Calculated properties

Q: What does r2SCAN+rVV10 give for C₈H₂₀N₁₄Ni (P1̄)?
A: The other spins edge below the valence band top is 0.91 eV and the other spins edge above the conduction band bottom is 0.01 eV.

Q: What does r2SCAN+U give for Br8 In2 Np1 Pb1 (P2/m)?
A: The other spins edge below the valence band top is 0.09 eV and the other spins edge above the conduction band bottom is 0.99 eV.

Q: What does r2SCAN+U give for MgV3O(PO4)3 (P21/m)?
A: The other spins edge below the valence band top is 0.25 eV and the other spins edge above the conduction band bottom is 0.49 eV.

Task: estimate the r2SCAN+U result for F6 Mg1 O2 V2 (C2).
Answer: other spins edge below the valence band top 1.89 eV and other spins edge above the conduction band bottom 0.86 eV

Task: estimate the DFT-r2SCAN result for AmTiSbO6 (P312).
Answer: other spins edge below the valence band top 2.16 eV and other spins edge above the conduction band bottom 0.80 eV

Task: estimate the r2SCAN+U result for F6 Mn1 Ni1 Zn1 (P3̄1c).
Answer: other spins edge below the valence band top 1.50 eV and other spins edge above the conduction band bottom 0.37 eV

Task: estimate the r2SCAN+U result for Mn1 O24 P6 Sn2 Ti3 (R3).
Answer: other spins edge below the valence band top 1.13 eV and other spins edge above the conduction band bottom 0.01 eV

Q: What does r2SCAN+U give for Co1 Mo2 O10 Sb2 (C2/c)?
A: The other spins edge below the valence band top is 0.05 eV and the other spins edge above the conduction band bottom is 0.18 eV.

Task: estimate the DFT-r2SCAN result for CmF₃ (P6₃/mmc).
Answer: other spins edge below the valence band top 1.89 eV and other spins edge above the conduction band bottom 1.26 eV

Task: estimate the r2SCAN+U result for Cr2 O6 Re1 (P4₂/mnm).
Answer: other spins edge below the valence band top 1.49 eV and other spins edge above the conduction band bottom 0.61 eV

Task: estimate the r2SCAN+U result for Ce1 Cl6 Cs1 Rb2 (P2₁/c).
Answer: other spins edge below the valence band top 2.24 eV and other spins edge above the conduction band bottom 0.83 eV

Task: estimate the r2SCAN+rVV10 result for C5H9EuN2O8 (C2221).
Answer: other spins edge below the valence band top 0.36 eV and other spins edge above the conduction band bottom 3.85 eV